Simulation summary

- an extra Ir atom in amorphous SiOₓ with x = 1.5, charge 0, mean over cells: DFT (r2SCAN) (remark: the glass is a bond-switching model) net spin moment at the migration saddle point 1 μB, nearest-neighbour distance of Ir at the migration saddle point 2.04 Å, E_strain(TS) of the amorphous host, migration 4.44 eV
- (110)-oriented CuCl surface, reaction Cu(NMe2)* → Cu vacancy + Cu(NMe2)(g) at a top Cu atom (originally bonded to 3 Cl), 1.60 nm² surface cell: rev-vdW-DF2//r2SCAN+rVV10 (remark: not checked against measurements; the whole slab distorted, so it may not be the real surface) etch product desorption energy 3.07 eV